Simulation summary

We ran TPSS on a magnesium substitutional on scandium (site 3 of 3) in scandium aluminum nitride ScAlN<sub>2</sub> [Cm] (1 in 6) and found that its total spin moment per cell is 0.998 μB and its highest spin moment of any atom is 0.311 μB.

When S substituting for Cl in KCl [Immm] (under -1% of biaxial strain in the (110) plane, 1 in 16) is calculated with r2SCAN+D3(BJ)-ATM, the total spin moment per cell is 1 μB and the highest spin moment of any atom is 0.771 μB.

When a carbon substitutional on nitrogen (site 1 of 2) in beta-Sn<sub>3</sub>N<sub>4</sub> (12.5% C) is calculated with DFT (PBE) (remark: doubtful), the total spin moment per cell is 0.143 μB and the highest spin moment of any atom is 0.102 μB.

When a neutral silicon vacancy in ringwoodite (Mg<sub>2</sub>SiO<sub>4</sub>) (56-atom cell) is calculated with r2SCAN+D3(BJ), the total spin moment per cell is 4 μB and the highest spin moment of any atom is 0.724 μB.

When a neutral Al vacancy (site 5 of 6) in Al2PAs [P3m1] (48-atom cell) is calculated with DFT (PBEsol) (remark: doubtful: the moment doesn't fit the electron count, so bands are partly filled on this k-mesh), the total spin moment per cell is 1.222 μB and the highest spin moment of any atom is 0.139 μB.

When a neutral Sn-on-Se antisite in PbSnSSe [R3m] (28-atom cell) is calculated with DFT (PBE) (remark: doubtful), the total spin moment per cell is 0.148 μB and the highest spin moment of any atom is 0.015 μB.

When a manganese substitutional on iron in FeOCl [P2/c] (1 in 12) is calculated with DFT (r2SCAN), the total spin moment per cell is 1 μB and the highest spin moment of any atom is 3.956 μB.

When a neutral arsenic vacancy in TiAsCl [P3m1] (under +1% of biaxial strain in the (0001) plane, 27-atom cell) is calculated with PBE+D3(BJ), the total spin moment per cell is 3 μB and the highest spin moment of any atom is 0.469 μB.

We ran MS2 on a zirconium substitutional on scandium in scandium aluminum oxide ScAlO<sub>3</sub> [R3c] (25% Zr) and found that its total spin moment per cell is 1 μB and its highest spin moment of any atom is 0.516 μB.

When a mercury substitutional on boron in BAl<sub>3</sub>N<sub>4</sub> [P-43m] (1 in 4) is calculated with r2SCAN+D4 (remark: doubtful), the total spin moment per cell is 0.972 μB.

We ran DFT (LDA) on a copper substitutional on lead (site 2 of 2) in lead zirconium titanium oxide Pb<sub>2</sub>ZrTiO<sub>6</sub> [P4mm] (1 in 6) (remark: doubtful) and found that its total spin moment per cell is 0.000 μB and its highest spin moment of any atom is 0.000 μB.

When a neutral yttrium vacancy in M'-YTaO<sub>4</sub> [P2/c] (24-atom cell) is calculated with vdW-DF-C09, the total spin moment per cell is 3 μB and the highest spin moment of any atom is 0.495 μB.

When a phosphorus substitutional on oxygen (next to 1 W) in tetragonal WO<sub>3</sub> [P4/nmm] (under -0.8% of biaxial strain in the (001) plane, 1 in 24) is calculated with DFT (r2SCAN) (remark: doubtful: the moment doesn't fit the electron count, so bands are partly filled on this k-mesh), the total spin moment per cell is 1.222 μB and the highest spin moment of any atom is 0.425 μB.

When an arsenic substitutional on oxygen (site 4 of 10) in LaYGeO<sub>5</sub> [Pc] (1 in 20) is calculated with DFT (PBE), the total spin moment per cell is 1 μB and the highest spin moment of any atom is 0.252 μB.

When As substituting for S (7-fold site) in Cs2S3 [Cmc21] (16.7% As) is calculated with DFT (PBEsol), the total spin moment per cell is 1 μB and the highest spin moment of any atom is 0.211 μB.

When a selenium substitutional on iodine in a sheet of Sb<sub>2</sub>S<sub>2</sub>BrI (16.7% Se) is calculated with DFT (PBEsol), the total spin moment per cell is 1 μB and the highest spin moment of any atom is 0.215 μB.

When Fe substituting for Ga in GaAlPAs [R3m] (1 in 7) is calculated with DFT (PBEsol) (remark: doubtful: the moment doesn't fit the electron count, so bands are partly filled on this k-mesh), the total spin moment per cell is 4.559 μB and the highest spin moment of any atom is 3.048 μB.

We ran r2SCAN+D3(BJ) on an antimony substitutional on sulfur (3-fold site) in a sheet of bismuth sulfide Bi<sub>2</sub>S<sub>3</sub> (1 in 18) and found that its total spin moment per cell is 1 μB and its highest spin moment of any atom is 0.361 μB.

When a selenium substitutional on arsenic in potassium arsenide K<sub>3</sub>As [P6<sub>3</sub>/mmc] (1 in 6) is calculated with DFT (PBEsol) (remark: doubtful: the moment doesn't fit the electron count, so bands are partly filled on this k-mesh), the total spin moment per cell is 0.745 μB and the highest spin moment of any atom is 0.015 μB.

When B substituting for Si in GeSiO4 [Pc] (1 in 4) is calculated with DFT (LDA), the total spin moment per cell is 1 μB and the highest spin moment of any atom is 0.253 μB.

We ran DFT (PBE) on a neutral nitrogen vacancy (site 2 of 4) in indium yttrium scandium nitride InYSc<sub>2</sub>N<sub>4</sub> [Pmm2] (32-atom cell) (remark: doubtful) and found that its total spin moment per cell is 0.128 μB and its highest spin moment of any atom is 0.013 μB.

We ran HSE03 on P substituting for Si (site 4 of 5) in Ge7Si5 [P3m1] (1 in 15) (remark: doubtful) and found that its total spin moment per cell is 0.999 μB.

We ran DFT (PBEsol) on a neutral aluminum vacancy (site 1 of 2) in Al<sub>2</sub>B<sub>3</sub>N<sub>5</sub> [R3m] (40-atom cell) (remark: doubtful: the moment doesn't fit the electron count, so bands are partly filled on this k-mesh) and found that its total spin moment per cell is 0.508 μB and its highest spin moment of any atom is 0.144 μB.

We ran hybrid DFT (HSE06) on a germanium substitutional on aluminum in calcium lanthanum aluminum oxide CaLaAlO<sub>4</sub> [I4mm] (1 in 5) (remark: doubtful) and found that its total spin moment per cell is 0.500 μB and its highest spin moment of any atom is 0.091 μB.

When a gallium substitutional on silicon (site 4 of 5) in GeSi<sub>5</sub>N<sub>8</sub> [Pm] (1 in 10) is calculated with DFT (LDA) (remark: doubtful: the moment doesn't fit the electron count, so bands are partly filled on this k-mesh), the total spin moment per cell is 0.654 μB and the highest spin moment of any atom is 0.195 μB.

We ran WC on a neutral Ge vacancy (site 2 of 3) in Ge3Si3N8 [Pm] (42-atom cell) and found that its total spin moment per cell is 4 μB and its highest spin moment of any atom is 1.003 μB.

We ran DFT (r2SCAN) on a neutral gallium vacancy (site 2 of 2) in scandium indium gallium oxide ScInGa<sub>2</sub>O<sub>6</sub> [R3] (40-atom cell) and found that its total spin moment per cell is 3 μB and its highest spin moment of any atom is 0.527 μB.

When a bismuth substitutional on sulfur in Hf<sub>2</sub>SSe<sub>3</sub> [P3m1] (1 in 4) is calculated with PBE+D3(BJ) (remark: doubtful), the total spin moment per cell is 0.445 μB and the highest spin moment of any atom is 0.087 μB.

When a neutral Ru vacancy in Ba3CaRu2O9 [P63/mmc] (30-atom cell) is calculated with DFT (PBEsol) (remark: doubtful: the cell isn't fully relaxed), the total spin moment per cell is 3.087 μB and the highest spin moment of any atom is 0.989 μB.

We ran r2SCAN+rVV10 on Nb substituting for Te in Ni3TeO6 [R3] (1 in 4) (remark: not the ground state) and found that its total spin moment per cell is 23 μB and its highest spin moment of any atom is 1.649 μB.

When a neutral N vacancy (site 15 of 16) in Si5Ge7N16 [P1] (28-atom cell) is calculated with SCAN (remark: doubtful), the total spin moment per cell is 0.333 μB and the highest spin moment of any atom is 0.094 μB.

We ran PW91 on Pb substituting for Al in LiAlS2 [R3m] (1 in 7) and found that its total spin moment per cell is 0.996 μB and its highest spin moment of any atom is 0.213 μB.